At the r2SCAN level, TiBe in Pm-3m shows a net magnetic moment μ of 0.00 μB/atom. At the r2SCAN+rVV10 level, monoclinic Sn2SI2 in C2/m, No. 12 shows a net magnetic moment μ of 0.00 μB/atom. According to r2SCAN, tetragonal BeGeN2 in P-4m2, No. 115 has a net magnetic moment μ of 0.00 μB/atom. At the r2SCAN level, orthorhombic Sc2Hf3Ti7N12 in Cmmm, No. 65 shows a net magnetic moment μ of 0.00 μB/atom. At the PBEsol level, tetragonal LiGa2Al2 in I4/mmm, No. 139 shows a net magnetic moment μ of 0.00 μB/atom. At the HSE06+D3 level, tetragonal YAgTe2 in P-42_1m, No. 113 shows a net magnetic moment μ of 0.00 μB/atom. At the HSE06 level, Cu2ZnO2 in C222 shows a net magnetic moment μ of 0.00 μB/atom. According to HSE06+D3, SnGeI4 in P21 has a net magnetic moment μ of 0.00 μB/atom. According to r2SCAN+rVV10, AgBiGe3Te5 in R3m has a net magnetic moment μ of 0.00 μB/atom. According to r2SCAN+rVV10, Sr2HfS4 in I4/mmm has a net magnetic moment μ of 0.00 μB/atom. At the r2SCAN+D4 level, monoclinic ScHO in P2_1/c, No. 14 shows a net magnetic moment μ of 0.00 μB/atom. According to r2SCAN, tetragonal Sr7Ti9P4O16 in I4mm, No. 107 has a net magnetic moment μ of 0.00 μB/atom. According to HSE06, hexagonal thorium trichloride in P6_3/m, No. 176 has a net magnetic moment μ of 0.00 μB/atom. At the r2SCAN level, Rh2IrSn in I4/mmm shows a net magnetic moment μ of 0.00 μB/atom. According to r2SCAN, cubic CeMgNi4 in F-43m, No. 216 has a net magnetic moment μ of 0.00 μB/atom. According to r2SCAN+rVV10, hexagonal BaSrAs2 in P6_3/mmc, No. 194 has a net magnetic moment μ of 0.00 μB/atom. According to r2SCAN, KBaHg2Sn2 in P-6m2 has a net magnetic moment μ of 0.00 μB/atom. At the PBEsol level, tetragonal HfTiNiRh5 in P4/mmm, No. 123 shows a net magnetic moment μ of 0.00 μB/atom. According to r2SCAN+rVV10, tetragonal LiSn in I4_1/amd, No. 141 has a net magnetic moment μ of 0.00 μB/atom. According to r2SCAN, cubic Hf2Rh in Fd-3m, No. 227 has a net magnetic moment μ of 0.00 μB/atom. At the r2SCAN+rVV10 level, K5Sb2Br in I4/mcm shows a net magnetic moment μ of 0.00 μB/atom. According to r2SCAN+rVV10, tetragonal LaPtSi3 in I4mm, No. 107 has a net magnetic moment μ of 0.00 μB/atom. According to r2SCAN+D4, ScHS in P-6m2 has a net magnetic moment μ of 0.00 μB/atom. At the r2SCAN+rVV10 level, tetragonal Tl4SeCl2 in I-42d, No. 122 shows a net magnetic moment μ of 0.00 μB/atom. At the r2SCAN+rVV10 level, cubic Na3VTe4 in I-43m, No. 217 shows a net magnetic moment μ of 0.00 μB/atom. According to r2SCAN, LuInGa2O6 in P-1 has a net magnetic moment μ of 0.00 μB/atom. At the r2SCAN level, VNiGa in F-43m shows a net magnetic moment μ of 0.00 μB/atom. At the r2SCAN+rVV10 level, Zr3P2Te2 in R-3m shows a net magnetic moment μ of 0.00 μB/atom. According to r2SCAN, half-Heusler copper manganese antimonide has a net magnetic moment μ of 0.00 μB/atom. According to r2SCAN, orthorhombic Au2Sn in Cmcm, No. 63 has a net magnetic moment μ of 0.00 μB/atom. According to r2SCAN, orthorhombic NaCuZrSe3 in Pnma, No. 62 has a net magnetic moment μ of 0.00 μB/atom. At the r2SCAN+rVV10 level, cubic Cs2NaCoF6 in Fm-3m, No. 225 shows a net magnetic moment μ of 0.00 μB/atom.